hybrid DFT (HSE06) run on monoclinic hafnium(IV) oxide, Ni-on-Hf substitution (Ni_{Hf}) (remark: less sure for a partly filled d or f shell; the host's gap may be too narrow; this method missed its lab check) finished: (2+/+) defect level above the top of the valence band = 0.65 eV, (2+/+) defect level below the bottom of the conduction band = 5.03 eV, (+/-) defect level above the top of the valence band = 1.03 eV, (+/-) defect level below the bottom of the conduction band = 4.65 eV, (-/2-) defect level above the top of the valence band = 1.42 eV, (-/2-) defect level below the bottom of the conduction band = 4.27 eV